DFT results

With r2SCAN+rVV10, we obtain for 2H-NbSe<sub>2</sub> in P6<sub>3</sub>/mmc a calculated minimum vertical gap of the isolated monolayer minus its band gap of 1.15 eV, a depth of the highest occupied state below the vacuum level in an isolated layer of 5.61 eV, a ΔE<sub>vac</sub> across an isolated layer of 0.00 eV, a calculated bulk-to-monolayer band-gap widening of 0.09 eV and an areal magnetization of an isolated monolayer of 9.6 μB per nm².